amorphous InGaZnO₄ cooled from the melt at 3 K/ps, O atom (neighbours Ga at 1.80 Å (which has 3 O), In at 2.16 Å (5 O), In at 2.18 Å (6 O); 2.92 Å from the defect) at an O vacancy (charge +1; the missing O was bonded to 2 In and 1 Ga; nearest metals Ga at 1.7 Å, In at 1.9 Å, In at 2.4 Å, Zn at 3.2 Å and Zn at 3.3 Å) by r2SCAN (remark: a learned potential made the glass; this form is never the stable one in HSE06) => local s spin magnetization inside the PAW sphere 0.004 electrons, atomic p spin population (PAW sphere) 0.063 electrons
amorphous In-Ga-Zn oxide (In:Ga:Zn = 1:4:1), In atom (neighbours O at 2.00, 2.06, 2.07, 2.19 and 2.64 Å; nearest metal Ga at 3.27 Å; 4.62 Å from the defect) at an O vacancy holding two H (charge +1; as H2; the missing O was bonded to 1 In and 2 Ga; nearest metals Ga at 2.1 Å, In at 2.5 Å, Ga at 2.6 Å, Ga at 2.9 Å and Ga at 3.4 Å) by r2SCAN (remark: a learned potential made the glass; this form is never the stable one in HSE06) => local s spin magnetization inside the PAW sphere 0.003 electrons, atomic p spin population (PAW sphere) 0.001 electrons, l = 2 spin population in the atom's PAW augmentation sphere 0.000 electrons
amorphous oxide with a metal composition of In:Ga:Zn = 1:3:2, Zn atom (neighbours O at 1.90, 1.95 and 2.09 Å; nearest metal Zn at 2.82 Å; 1.38 Å from the defect) at an O vacancy holding one H (charge 0; as H on metal; the missing O was bonded to 1 Ga and 3 Zn; nearest metals Zn at 1.4 Å, Ga at 1.8 Å, Ga at 3.2 Å, Zn at 3.4 Å and Ga at 3.6 Å) by r2SCAN (remark: a learned potential made the glass; this form is never the stable one in HSE06) => local s spin magnetization inside the PAW sphere 0.034 electrons, atomic p spin population (PAW sphere) 0.035 electrons, l = 2 spin population in the atom's PAW augmentation sphere 0.009 electrons
amorphous oxide with a metal composition of In:Ga:Zn = 3:1:2, O atom (neighbours Zn at 1.92 Å (which has 4 O), Zn at 1.92 Å (4 O), In at 2.13 Å (6 O); 2.59 Å from the defect) with the most spin in its sphere at interstitial H (charge 0; as H on metal; nearest metals Zn at 1.7 Å, Zn at 1.8 Å, Zn at 3.0 Å, In at 3.6 Å and In at 3.7 Å) by LAK on r2SCAN geometries (remark: a learned potential made the glass; the structure isn't a minimum in HSE06; this form is never the stable one in HSE06) => local s spin magnetization inside the PAW sphere 0.005 electrons, atomic p spin population (PAW sphere) 0.176 electrons
amorphous oxide with a metal composition of In:Ga:Zn = 5:1:6, O atom (neighbours Zn at 1.95 Å (which has 4 O), In at 2.14 Å (5 O), In at 2.14 Å (4 O); 2.79 Å from the defect) at an O vacancy holding one H (charge 0; as H on metal; the missing O was bonded to 3 In and 1 Zn; nearest metals Zn at 1.9 Å, In at 2.5 Å, Zn at 2.6 Å, In at 2.6 Å and In at 2.8 Å) by HSE06 on r2SCAN geometries (remark: a learned potential made the glass; the structure isn't a minimum in HSE06; it may ionize in a larger cell; this form is never the stable one in HSE06) => local s spin magnetization inside the PAW sphere 0.007 electrons, atomic p spin population (PAW sphere) 0.073 electrons
amorphous Ga-Zn oxide (Ga:Zn = 1:1), Zn atom (neighbours O at 1.91, 1.94, 2.00 and 2.13 Å; nearest metal Zn at 2.77 Å; 5.2 Å from the defect) at an O vacancy (charge +1; the missing O was bonded to 1 Ga and 3 Zn; nearest metals Ga at 1.9 Å, Zn at 2.5 Å, Zn at 2.6 Å, Zn at 2.7 Å and Ga at 3.6 Å) by HSE06 on r2SCAN geometries (remark: a learned potential made the glass; this form is never the stable one in HSE06) => local s spin magnetization inside the PAW sphere 0.002 electrons, atomic p spin population (PAW sphere) 0.002 electrons, l = 2 spin population in the atom's PAW augmentation sphere 0.001 electrons
In-Zn-O in the amorphous phase (In:Zn at. ratio 1:1), O atom (neighbours Zn at 1.93 Å (which has 3 O), Zn at 1.97 Å (4 O), Zn at 1.97 Å (4 O), In at 2.30 Å (6 O); 3.16 Å from the defect) at an O vacancy (charge +1; the missing O was bonded to 2 In and 3 Zn; nearest metals Zn at 1.9 Å, In at 2.2 Å, Zn at 2.4 Å, Zn at 2.6 Å and In at 2.6 Å) by r2SCAN (remark: a learned potential made the glass; it may ionize in a larger cell; this form is never the stable one in HSE06) => local s spin magnetization inside the PAW sphere 0.004 electrons, atomic p spin population (PAW sphere) 0.046 electrons
amorphous oxide with a metal composition of In:Ga:Zn = 1:1:4, Zn atom (neighbours O at 1.93, 1.94 and 1.97 Å; H at 1.70 and 1.83 Å; nearest metal Zn at 2.65 Å; 1.7 Å from the defect) at an O vacancy holding two H (charge +1; as two H on metals; the missing O was bonded to 1 In and 3 Zn; nearest metals Zn at 1.8 Å, Zn at 1.9 Å, Zn at 2.1 Å, In at 2.6 Å and Ga at 3.2 Å) by LAK on r2SCAN geometries (remark: a learned potential made the glass; this form is never the stable one in HSE06) => local s spin magnetization inside the PAW sphere -0.012 electrons, atomic p spin population (PAW sphere) -0.012 electrons, l = 2 spin population in the atom's PAW augmentation sphere 0.082 electrons
Ga-Zn-O in the amorphous phase (Ga:Zn at. ratio 5:1), O atom (neighbours Ga at 1.96 Å (which has 4 O), Ga at 1.96 Å (5 O), Ga at 2.01 Å (5 O), Ga at 2.12 Å (4 O); 2.38 Å from the defect) at an O vacancy (charge +1; the missing O was bonded to 2 Ga and 1 Zn; nearest metals Ga at 1.6 Å, Ga at 1.7 Å, Zn at 2.2 Å, Ga at 2.9 Å and Ga at 3.2 Å) by r2SCAN (remark: a learned potential made the glass; this form is never the stable one in HSE06) => local s spin magnetization inside the PAW sphere 0.017 electrons, atomic p spin population (PAW sphere) 0.105 electrons
amorphous oxide with a metal composition of In:Ga:Zn = 1:1:2, O atom (neighbours Zn at 1.81 Å (which has 3 O), Zn at 1.97 Å (4 O), In at 2.08 Å (4 O); 3.97 Å from the defect) at an O vacancy holding one H (charge 0; as H on metal; the missing O was bonded to 3 In and 1 Zn; nearest metals Zn at 1.9 Å, In at 2.2 Å, In at 2.8 Å, In at 3.4 Å and Zn at 3.8 Å) by HSE06 on r2SCAN geometries (remark: a learned potential made the glass; this form is never the stable one in HSE06) => local s spin magnetization inside the PAW sphere 0.007 electrons, atomic p spin population (PAW sphere) 0.111 electrons
amorphous-phase Ga₂O₃, Ga atom (neighbours O at 1.88, 1.90, 1.92 and 2.29 Å; nearest metal Ga at 2.63 Å; 2.8 Å from the defect) with the most spin in its sphere at an O vacancy holding one H (charge 0; as H on metal; the missing O was bonded to 3 Ga; nearest metals Ga at 1.7 Å, Ga at 1.9 Å, Ga at 2.1 Å, Ga at 2.8 Å and Ga at 3.1 Å) by LAK on r2SCAN geometries (remark: a learned potential made the glass; this form is never the stable one in HSE06) => local s spin magnetization inside the PAW sphere 0.125 electrons, atomic p spin population (PAW sphere) 0.078 electrons, l = 2 spin population in the atom's PAW augmentation sphere 0.011 electrons
In-Zn-O in the amorphous phase (In:Zn at. ratio 2:1), In atom (neighbours O at 2.15, 2.16, 2.18, 2.19 and 2.24 Å; nearest metal Zn at 3.00 Å; 3.81 Å from the defect) at an O vacancy (charge +1; the missing O was bonded to 3 In and 1 Zn; nearest metals In at 1.8 Å, In at 2.2 Å, Zn at 2.2 Å, In at 2.8 Å and In at 3.6 Å) by r2SCAN (remark: a learned potential made the glass; it may ionize in a larger cell; this form is never the stable one in HSE06) => local s spin magnetization inside the PAW sphere 0.003 electrons, atomic p spin population (PAW sphere) 0.000 electrons, l = 2 spin population in the atom's PAW augmentation sphere 0.000 electrons
amorphous oxide with a metal composition of In:Ga:Zn = 1:3:6, Zn atom (neighbours O at 1.97, 2.03, 2.07, 2.13 and 2.14 Å; nearest metal Ga at 2.79 Å; 3.32 Å from the defect) at interstitial H (charge 0; as H on metal; nearest metals Zn at 1.8 Å, Zn at 2.4 Å, Ga at 2.7 Å, Ga at 2.8 Å and In at 3.3 Å) by r2SCAN (remark: a learned potential made the glass; the structure isn't a minimum in HSE06; this form is never the stable one in HSE06) => local s spin magnetization inside the PAW sphere -0.001 electrons, atomic p spin population (PAW sphere) 0.000 electrons, l = 2 spin population in the atom's PAW augmentation sphere 0.001 electrons
amorphous In-Ga oxide (In:Ga = 1:2), O atom (neighbours Ga at 1.94 Å (which has 5 O), In at 2.04 Å (3 O), In at 2.29 Å (7 O); 4.13 Å from the defect) at an O vacancy (charge +1; the missing O was bonded to 1 In and 2 Ga; nearest metals Ga at 1.5 Å, Ga at 2.1 Å, In at 2.2 Å, Ga at 3.4 Å and Ga at 3.4 Å) by r2SCAN (remark: a learned potential made the glass; this form is never the stable one in HSE06) => local s spin magnetization inside the PAW sphere 0.002 electrons, atomic p spin population (PAW sphere) 0.056 electrons
amorphous In-Ga-Zn oxide (In:Ga:Zn = 2:1:1), In atom (neighbours O at 2.07, 2.09, 2.20, 2.23, 2.26 and 2.30 Å; nearest metal In at 3.17 Å; 2.73 Å from the defect) at interstitial H (charge 0; as H on metal; nearest metals Zn at 1.7 Å, In at 2.5 Å, Ga at 2.6 Å, In at 2.7 Å and In at 2.7 Å) by HSE06 on r2SCAN geometries (remark: a learned potential made the glass; this form is never the stable one in HSE06) => local s spin magnetization inside the PAW sphere -0.002 electrons, atomic p spin population (PAW sphere) -0.002 electrons, l = 2 spin population in the atom's PAW augmentation sphere -0.001 electrons